Simulation summary

Calculations on Ge(100)-(2×1) with one Cl on each dimer atom and adsorbed H₂S (coverage 0.78 per nm², intact) with r2SCAN+rVV10 yield a shortest nonbonded distance from adsorbate H to surface Cl of 3.04 Å and a largest change in S-H bond length on adsorption of 0.001 Å.
Calculations on an S atom (bonded to H and C, and to 2 Ru of the surface) of intact adsorbed BuSH on bare RuAl(110) surface (coverage 1.00 per nm²) with RPBE ΔSCF on r2SCAN+rVV10 geometries (remark: its lab check passed, but had no case like this; at best metastable, as a reacted form is lower) yield a core-level S 2p3/2 binding energy (from the Fermi level, calibrated to one measured line) of 164.10 eV.